{"formula": "SnClF", "sg": "Pnma, No. 62", "case": "gap: HSE06, wavelength: 532, thickness: 500", "xc": "an independent-particle absorption spectrum with spin-orbit coupling (PBE, with HSE06's shift)", "Abbe number νd with spin-orbit interaction included": 20.0}